RbAg2AuS2 (C2/m, #12), 33% unlike-species pairs, C2/m ordering by r2SCAN meta-GGA => hole effective mass (harmonic mean over directions) 0.556 m_e, configurational energy relative to the ordered C2/m structure containing 67% unlike pairs 8.110 meV/atom
BeZnSe2 (Cm), +1.6% uniaxial strain along [010], other dimensions held by r2SCAN meta-GGA => hole effective mass (harmonic mean over directions) 0.386 m_e, strain energy 1.900 meV/atom, applied uniaxial stress (σ > 0 for tension) 2.026 GPa